HSE06 gives ordered MgGe₀.₅Sn₀.₂₅Si₀.₂₅N₂ in C2 a computed band gap of 3.72 eV.

HSE06 gives the (1 0 0) face of Mg₂YIn₃ in Cmmm (6.8 Å film) a work function Φ of 3.67 eV.

OFR2 predicts that Cs₂Ga₂As₂O in C2/m has an electron effective mass of 0.30 m0.

r²SCAN+rVV10 predicts that the (001) surface of CuCo2As2O8 in P-1 (18.7 Å film) has a net spin moment of 0.54 Bohr magnetons per atom.

HSE03 gives Y₂ScAlO₆ in R3̄ a computed band gap of 5.80 eV.

PBEsol predicts that the (101̄0) face of Fe₂Co₃Ga in P3̄m1 (6.9 Å film) has a surface formation energy of 2.72 J/m2.

r2SCAN gives the (1 0 0) face of ordered CdS₀.₂₅Se₀.₅Te₀.₂₅ in I4̄2m (6.1 Å film) an ionization energy of 6.22 eV.

r²SCAN+D3(BJ)-ATM predicts that a sheet of Sc4C2F3 has a work function Φ of 3.68 eV.

HSE06 gives the (1 0 0) face of W₂B₃ in Imm2 (6.1 Å film) a computed band gap of 0.00 eV.

r2SCAN predicts that the (112̄0) face of ordered Mg₀.₂Cd₀.₄Zn₀.₄Se in R3m (6.2 Å film) has a surface formation energy of 0.42 J/m2.

vdW-DF2 gives S substituting for O in Hf2Zr2C3O in R-3m (1 in 4) an electronic density of states near the Fermi level (within about 0.4 eV) of 0.311 states/eV per atom.

PBEsol+DMFT predicts that a substitutional Ag impurity at the Si site in epsilon-CoSi (1 in 16) has a highest long-lived on-site d-electron moment in the paramagnetic (PM) phase of 0.164 Bohr magnetons and a maximum instantaneous local moment of a d shell of 1.302 Bohr magnetons.

SevenNet-l3i5 (machine-learned potential) gives a substitutional Mn impurity at the Co site (site 2 of 4) in Co₄Si₅ in P2₁/m (1 in 16) a substitution energy E_sub of 0.37 eV.

r²SCAN+rVV10 predicts that the (101̄0) face of Rb₂LiCrBr₆ in P3̄m1 (6.3 Å film) has an ionization energy of 5.98 eV.

HISS gives a substitutional Cl impurity at the Se site in a sheet of ordered PdTeSe₀.₅S₀.₅ (1 in 4) an electronic density of states near the Fermi level (within about 0.4 eV) of 0.268 states/eV per atom.

PBEsol+DMFT gives a substitutional P impurity at the N site in Mn₆FeGaN₂ in Fm3̄m (1 in 8) a highest long-lived on-site d-electron moment in the paramagnetic (PM) phase of 3.170 Bohr magnetons and a maximum instantaneous local moment of a d shell of 3.427 Bohr magnetons.

PET-OMat-S (machine-learned potential) predicts that Co3Ni2Ag in P-6m2 has a K0 of 167 GPa.

HSE06 gives a (101) slab of Mg₃Zr₄ (about 9 Å thick ({771} on the underlying cubic axes), with In for the outermost Mg) a computed band gap of 0.00 eV.

HSE06 predicts that Ag₂SnTiS₄ in Pmn2₁ has a computed min. direct gap of 1.861 eV.

SOGGA gives the (112̄0) face of Ir₂RhCo₃ in P3m1 (7.9 Å film) a net spin moment of 0.88 Bohr magnetons per atom.

HISS predicts that neutral H at an interstitial site in Ta₂NbMoB₄ in Amm2 (24-atom cell) has an electronic density of states near the Fermi level (within about 0.4 eV) of 0.248 states/eV per atom.

PBEsol predicts that LiNiH3 in Pm-3m has a cell parameter a of 3.209 Å.

optB88-vdW gives a substitutional Sb impurity at the Se site (site 2 of 2) in LaLuCu₂O₂Se₂ in P4mm (1 in 8) a computed largest energy gap near the Fermi level of 0.710 eV and a computed electronic gap between occupied and empty levels of 0.000 eV.

B3LYP+SOC predicts that LiGaSSe in Cc has a computed band gap of 3.85 eV.